With DFT (PBEsol), we obtain for a (10-10) thin film of NiCdSn2 (roughly 7 angstroms thick, using the ordered phase's crystallographic axes) a WF of 4.22 eV. With DFT (PBE), we obtain for the (100) surface of lutetium nickel borocarbide (LuNi2B2C) (I4/mmm) (d_slab = 5.1 Å) a WF of 4.10 eV. With MACE-MPA-0 (machine-learned potential), we obtain for Sb substituting for As in SrInAl2As (P3m1) (1 in 6) a substitution energy of 0.46 eV. With HSE06@PBE, we obtain for GaAlN2(100) (Pmn21) (d_slab = 9.4 Å) an electron affinity (EA) of 3.04 eV.